r2SCAN+rVV10 gives an isolated slab of 6 cation layers cleaved from bulk brookite TiO2 parallel to (001) (hkl in the 9.2 × 5.4 × 5.1 Å cell setting, O → 2 F substitution at a coverage of 1 per 50 Å² on each surface) (remark: not checked against measurements) a surface energy (mean of both faces, relative to the crystal and free HF and H2O at 0 K) of 0.7 J/m², an energy change from the bare film (per O replaced by 2 F, taking up HF and giving off H2O, negative if favorable) of -2.223 eV, a magnitude of the difference between its faces' vacuum levels of 0.00 eV and a change in ionisation energy from the bare film (from the bulk band edge, mean of both faces) of 0.31 eV. rev-vdW-DF2 predicts that the Si-terminated C49-TiSi2(021) slab (cell edges a < c < b) with adsorbed TiBr2 has a net Bader charge on the adsorbate of 0.24 e, a work function change on adsorption (one adsorbate per 1.36 nm²) of 0.30 eV and a highest harmonic wavenumber of the adsorbate of 324 cm-1.